formula & symmetry & case & method & computed bandgap energy [eV] \\
\hline
GeSi$_2$O$_6$ & C2 & +3% biaxial strain in the (001) plane, other dimensions held & HSE06@PBE & 6.56 \\
La1 S8 Sc1 Ta2 & Cm & - & HSE06+D3(BJ) & 1.49 \\